{"formula": "amorphous phase of InGaZnO₄ (3 K/ps quench)", "case": "O atom (bonded to 1 Ga and 2 Zn; 2.75 Å from the defect) at interstitial H (charge -1; as a hydroxyl; nearest metals Ga at 2.4 Å, In at 2.4 Å, Zn at 2.4 Å, In at 2.7 Å and Ga at 3.4 Å)", "xc": "HSE06 on r2SCAN geometries", "remark": "such values missed their lab check; a learned potential made the glass; metals trap two of the electrons, and in HSE06 such forms are almost never as stable as charge +1; includes a lasting rearrangement of the glass", "C_Q (e²qQ/h) of ¹⁷O [MHz]": 4.93}